Calculated properties

LuY$_3$La$_2$O$_9$ (P3m1), -1.2% uniaxial strain along [0001] by r²SCAN -> volume per atom 14.3 Å^3/atom
CdIr$_2$Nd (Pmma) by r²SCAN -> volume per atom 20.9 Å^3/atom
HgPb$_5$S$_4$Se$_2$ (P$\bar{6}$m2) by HSE06 -> volume per atom 32.6 Å^3/atom
Sr2CN2H2 (P-3m1) by PET-MAD-S 1.6 (machine-learned potential) -> volume per atom 16.8 Å^3/atom
Al$_4$PtCoRh$_2$ (R$\bar{3}$m), +1% biaxial strain in the (0001) plane by PBEsol -> volume per atom 13.2 Å^3/atom
Au3InSn3 (R-3) by HSE06 -> volume per atom 25.0 Å^3/atom
HfSc$_2$SrO$_6$ (P4/mmm) by PBEsol -> volume per atom 12.4 Å^3/atom
Mo$_5$Nb$_2$ (C2/m), -1.5% biaxial strain in the (001) plane by HSE06 -> volume per atom 15.7 Å^3/atom
RuMnGdGe$_2$ (I$\bar{4}$m2), +3% biaxial strain in the (001) plane by PBEsol -> volume per atom 17.5 Å^3/atom
C$_2$F$_6$Se (P2$_1$/m), at 4.5 GPa by r2SCAN+D3(BJ) (remark: doubtful: two programs disagree under rev-vdW-DF2) -> volume per atom 11.5 Å^3/atom
Cu$_2$Ca$_3$O$_5$ (Immm), -1% biaxial strain in the (010) plane by PET-MAD-S 1.6 (machine-learned potential) -> volume per atom 11.9 Å^3/atom
ZrZnCu$_2$Se$_4$ (Fmm2) by PET-OMat-S (machine-learned potential) -> volume per atom 23.6 Å^3/atom